We ran r²SCAN+rVV10 on hexagonal Ti2InN(0001) deposited on hexagonal Al5C3N(0001) (remark: this method failed a lab check: work of separation) and found that its work of separation W_sep is 2.09 J m-2. We ran r²SCAN with hybrid band edges on the interface between a-Y2Zn2O5 and GaN (remark: a learned potential made the glass; this method failed a lab check: barrier for electrons) and found that its CBO (Y2Zn2O5 relative to GaN) is 0.509 eV.